{"formula": "cubic Fe-Ni-Zn compound Fe₃Ni₁₂Zn", "sg": "Im3̄m", "xc": "PBEsol", "electrical resistivity due to phonon scattering at 300 K along the least resistive direction [uOhm cm]": 2.65, "average phonon-limited current spin polarization [%]": 90, "magnitude of the average transport spin polarization (electron–phonon scattering only) [%]": 90, "phonon-limited current spin polarization P, maximized over direction [%]": 90}
{"formula": "BaCu2Ga", "sg": "P63/mmc", "case": "spin-orbit: if heavy", "xc": "r2SCAN", "electrical resistivity due to phonon scattering at 300 K along the least resistive direction [uOhm cm]": 18.52, "ratio of the largest to the smallest principal resistivity": 10.93, "phonon-limited resistivity at 77 K from the Ziman formula (r2SCAN, including any spin-orbit correction) [uOhm cm]": 5.84, "phonon-limited TCR at 300 K (r2SCAN, including any SOC correction) [% per K]": 0.342, "electron transport relaxation time τ_tr at 300 K (Drude model, r2SCAN, incl. any SOC correction) [fs]": 7.0, "ħω_p (r2SCAN, incl. any SOC correction) [eV]": 5.12}
{"formula": "trigonal Li-Ni-Zn compound Li₂Ni₃Zn₄", "sg": "P3̄m1", "xc": "r2SCAN", "electrical resistivity due to phonon scattering at 300 K along the least resistive direction [uOhm cm]": 7.40}
{"formula": "rhombohedral dizirconium carbide", "sg": "R3̄m", "xc": "r2SCAN", "electrical resistivity due to phonon scattering at 300 K along the least resistive direction [uOhm cm]": 20.88}
{"formula": "tetragonal Nb-Cu compound Nb₃Cu₂", "sg": "I4/mmm", "xc": "r2SCAN", "electrical resistivity due to phonon scattering at 300 K along the least resistive direction [uOhm cm]": 18.66}
{"formula": "tetragonal titanium zinc oxide (Ti₃ZnO)", "sg": "P4/mbm", "xc": "PBEsol", "electrical resistivity due to phonon scattering at 300 K along the least resistive direction [uOhm cm]": 73.56, "ratio of the largest to the smallest principal resistivity": 1.86, "electron-phonon resistivity at 77 K in the Ziman approximation [uOhm cm]": 14.08, "phonon-limited temperature coefficient of resistivity α (300 K) [% per K]": 0.383, "electron mean free time in the Drude model at 300 K [fs]": 10.3, "PBEsol plasma energy [eV]": 2.12}
{"formula": "tetragonal strontium palladium germanide (SrPd₂Ge₂)", "sg": "I4/mmm", "xc": "r2SCAN", "electrical resistivity due to phonon scattering at 300 K along the least resistive direction [uOhm cm]": 25.62}
{"formula": "orthorhombic V-Mo-Rh compound V₆Mo₅Rh", "sg": "Immm", "xc": "r2SCAN", "electrical resistivity due to phonon scattering at 300 K along the least resistive direction [uOhm cm]": 9.66}